According to BEEF-vdW, Cd2MgTe3 (space group P3m1) has a calculated largest gap near EF of 1.084 eV and a calculated energy separation between the highest filled and lowest empty states of 1.084 eV.